1. Zr2PtGe2 [P4/mbm], (100) surface, 6.5 Å film: GGA-PBEsol conduction band minimum below the vacuum level 3.6 eV
2. Rh2O3(II), (010) slab, 7.7 Å film: HSE06 hybrid DFT conduction band minimum below the vacuum level 5.3 eV
3. Pd2SeS3 [Pc], sheet, 3 layers: EV93 conduction band minimum below the vacuum level 4.2 eV
4. CdHg2Zn2Te5 [I-4m2], (100) slab, 4.5 Å film: vdW-DF3-opt2 conduction band minimum below the vacuum level 3.8 eV